{"compound": "SbAsO4", "space_group": "P21/m", "method": "HSE06", "calculated smallest direct gap [eV]": 5.03, "calculated density [g/cc]": 4.42}
{"compound": "TlSc₃O₅", "space_group": "Pnma", "method": "HSE06", "calculated smallest direct gap [eV]": 3.66, "calculated fundamental gap including spin–orbit effects [eV]": 3.34, "calculated density [g/cc]": 5.43, "decomposition energy (negative if stable) [meV/atom]": 75}